diamond-cubic Ge [Fd-3m], Cu on Ge's site, at the measured lattice, charge 0, spin 1/2, about Cs symmetry, nucleus: Ge with 4 Ge at 2.44 to 2.45 Å, 3.96 Å from the atom with the most spin, mean of 2 alike
functional: r2SCAN on HSE06 geometries
remark: probably depends on the cell's size; sensitive to the k-mesh; the isotropic part lacks core polarization
isotropic hyperfine coupling A_iso of the ⁷³Ge nucleus: -4.00 MHz
b(⁷³Ge) (hyperfine tensor with A∥ = a + 2b): -1.07 MHz

missing oxygen atom with 2 added hydrogen atoms near the Si(001)/HfO2 interface, 6.5 Å deep in a-HfO2 from interface 1 (top (001) surface of Si)
functional: DFT-HSE06
remark: one site in one model
spin-only total magnetic moment of the supercell, charge state +2: 0.00 Bohr magnetons

the aqueous cleavage of the B-N bond of B(NH2)2-NHB(NH2)2 (a cluster model of boron nitride) by HF2⁻, 3 further explicit waters, etchant at 1 mol/L, associative path
functional: ωB97M-V/SMD//B3LYP-D4
remark: this method missed its lab check
E_el(INT3, adduct) − E_el(separated reactants): -54.2 kJ mol⁻¹
electronic energy of the fourth transition structure (breaking of the B–N bond) measured from the reactants at infinite separation: -18.5 kJ mol⁻¹
electronic energy of the exit-channel complex relative to the separated-reactant asymptote: -93.3 kJ mol⁻¹

adsorbed W monomer on N-modified Cu(111) (¼ ML N)
functional: DFT-PBEsol
remark: not checked against measurements; the adatom is metastable, as it's lower once it enters or rearranges the surface; it may sink or react before it hops; the added element's arrangement is assumed
lowest hopping diffusion barrier: 4.226 eV

layer of F adatoms on Co/Si-terminated CoSi2(110), F areal density 4.9 atoms nm⁻²
functional: BEEF-vdW on rescaled rev-vdW-DF2 geometries
remark: the same calculation in rev-vdW-DF2 missed its lab check on pure metals
average adsorption energy per F atom relative to HF(g) − ½ H2(g), negative if exothermic: -1.05 eV

TiN [Fm-3m], (3 3 1) face, unreconstructed step, vicinal (111) with Ti-terminated terraces, lowest-energy edge in PBEsol at midway chemical potentials, least-coordinated atom Ti (3 neighbours), 0.67 extra N atoms per period compared with bulk and terraces
functional: LDA on rescaled PBEsol geometries
remark: not checked against measurements
work function φ: 4.03 eV
measured: TiN (Fm-3m): work function = 4.7 eV

bare m-HfO2(-111) surface with HCl added (3.1 per nm²), recoil ejection of HfCl from the surface, COM kick to HfCl along the outward normal, 5 Hf-O bonds to slab, group's Hf at depth 2.47 Å from topmost atom, A_cell = 1.31 nm², T = 0 K
functional: r2SCAN molecular dynamics
remark: not checked against measurements; may be off, as the trajectory didn't conserve energy well; a weaker kick sends it skimming sideways, and might free it in the end; the threshold for a recoil of one of its atoms alone could be quite different
E_th (Hf ejected as HfClO2): 25.1 eV

Si diffusion in bulk W
functional: RPBE
remark: the same calculation in r2SCAN missed its lab check
relative energy of substitutional Si, referenced to the most stable Si state there: 0.00 eV
energy difference between the substitutional Si–vacancy pair on W sites and the most stable state of Si there: 2.90 eV